DFT results

Formula; Symmetry; System; Method; Result
RaGe2O5; Cmce; (001) face; HSE06, as a correction to r2SCAN; "HSE06 ionization potential of the most stable surface 5.44 eV; HSE06 electron affinity 1.66 eV"
ZnTi2N; Cmcm; -; revTPSS; "ρ_calc 5.84 g/cm^3; density of states at the Fermi level 0.56 per eV per atom"
Ag20Ge10OS20; P-1; -; HSE06; net spin moment 0.00 Bohr magnetons per atom
PrPd3Be2; P6/mmm; -; r2SCAN; bulk elastic modulus 134 GPa
W2Sr3O9; C2/c; (001) face; r2SCAN; surface energy per unit area 0.63 J/m2
Co3ScSi2; Imma; no spin; r2SCAN; formation energy -0.59 eV/atom
Sc2YO4; Pnma; -; r2SCAN; "highest magnetic moment on any atom 0.21 μB; magnetization 0.00 T; ferromagnetic stabilization energy relative to the lowest competing magnetic order -25 meV per magnetic atom"
K3Cs3Ge4O; P63mc; (11-20) face; r2SCAN; IP 2.30 eV
AlCuSi2P4; I-4; neutral Cu monovacancy (VCu); r2SCAN; vacancy-induced change in total magnetic moment 0.00 μB
MgIn2SnN4; Pmn21; -; DD-r2SCANH with spin-orbit coupling; bandgap difference (lowest direct − fundamental, DD-r2SCANH) 0.00 eV
(NH4)2C4O4; C2/m; (110) face; r2SCAN+rVV10; surface energy per unit area 0.30 J/m2
Ac4SbSi2O8F; P21/m; -; r2SCAN; formation energy -3.36 eV/atom